formula; system; functional; remark; segregation energy at the most favorable segregation site, referenced to the lowest-energy bulk Cu site (negative means segregation is favorable) [eV]
Ni at the Σ13 (510)[001] symmetric tilt grain boundary in fcc Cu; 1.02 solute atoms per nm²; RPBE; "the same calculation in r2SCAN missed its lab check; the solute's site lies off the boundary plane"; 0.00